Sr3Ag11 (space group C2/m), Ca substituting for Sr (16-fold site), 1 in 6
functional: r²SCAN
substitution energy: 0.05 eV

CaNiSrZn (space group No. 160), (11-20) surface, slab thickness = 6.3 Å
functional: r2SCAN+rVV10
surface energy: 0.86 J/m2